When orthorhombic Ta3NbCo12 (space group Cmmm) is calculated with GGA-PBEsol, the DOS within ~0.4 eV of EF is 1.078 states/eV per atom.

When cubic Rh2CuAl (110) (space group Fm-3m) (8.3 Å film) is calculated with HSE, the E_vac − EF is 4.9 eV.

When orthorhombic Ag2SnSSe2 (010) (space group Cmc21) (3.6 Å film) is calculated with GGA-PBEsol, the electron affinity is 4.3 eV.

When neutral V_Hf in tetragonal Hf4N5 (space group I4/m) (36-atom cell) is calculated with r²SCAN, the average outward movement of the atoms coordinating the defect site is 0.145 Å and the greatest distance moved by any host atom is 0.298 Å.

We ran r²SCAN+SOC on Mo_Au in alpha-TiAu (1 in 16) (remark: doubtful: it includes the strain energy of another functional's geometry) and found that its energy of substitution is 2.0 eV.

We ran HSE on neutral V_N in rhombohedral Ti5Al2CN2 (space group R-3m) (40-atom cell, from the pure elements) (remark: doubtful: it includes the strain energy of another functional's geometry) and found that its ΔEf is 3.6 eV.

When tetragonal CaAg2GaS4 (100) (space group I-42m) (13.6 Å film) is calculated with GGA-PBEsol, the DOS within ~0.2 eV of EF is 0.374 states/eV per atom.

When rhombohedral Ag2Cu5 (11-20) (space group R-3m) (6.7 Å film) is calculated with GGA-PBEsol, the γ_surf is 1.4 J m⁻².

When orthorhombic TaVCo (space group Ima2) is calculated with GGA-PBEsol, the average volume per atom is 14 Å3/atom.

We ran GGA-PBEsol on a (110) film of Ta2AuAl (about 8 Å thick, with Ga for the outermost Al) and found that its E_vac − EF is 4.6 eV.

When the (10-10) surface of HfAuAl (space group P-62m) (5.8 Å film) is calculated with r²SCAN, the γ_surf is 2.1 J m⁻².

When neutral W_Co (next to 8 Co, 2 Nb, 1 Ta and 1 W) in orthorhombic TaNbWCo9 (space group Amm2) (24-atom cell) is calculated with optB86b-vdW, the DOS within ~0.4 eV of EF is 0.922 states/eV per atom.